First-principles data

BEEF-vdW run on Mg2Y3Ag (space group P4/mmm) finished: density of states within about 0.2 eV of the Fermi level = 1.098 states/eV per atom
r2SCAN+SOC run on Sc4Au3Sn (space group R-3m), Zn on the Sn site, on 1 of 4 sublattice sites finished: density of states within about 0.4 eV of the Fermi level = 0.695 states/eV per atom
PBEsol run on Mg4Rh8AlSi3 (space group Pm-3m) finished: longitudinal speed of sound in a polycrystal = 6.329 km/s, transverse speed of sound in a polycrystal = 3.486 km/s, elastic Debye temperature = 489.2 K
TM run on TiCoGa2 (space group Cmcm), (001) surface, 6.2 Å film finished: work function = 4.22 eV
LDA run on Ag9In2Ga (space group P4/mmm), neutral native In interstitial, 24 atoms/cell (remark: doubtful) finished: density of states within about 0.4 eV of the Fermi level = 0.270 states/eV per atom
rMS-RPBEl run on In2Al5Sb7 (space group Imm2), neutral Sb vacancy (site 1 of 4), relative to the pure elements, supercell of 28 atoms (remark: doubtful: it includes the strain energy of another functional's geometry) finished: formation energy = 2.48 eV
PBEsol run on Ti5IrGa2 (space group I4/mmm), Al on the Ga site, with 25% aluminum finished: density of states within about 0.4 eV of the Fermi level = 0.826 states/eV per atom
PBEsol run on Zr4TiIn5 (space group P4/mmm) finished: density of states within about 0.2 eV of the Fermi level = 0.709 states/eV per atom, shear modulus (Hill average) = 53.62 GPa, Young's modulus (Hill average) = 137.5 GPa, elastic constant C11 = 174.1 GPa, elastic constant C12 = 58.30 GPa, elastic constant C13 = 83.42 GPa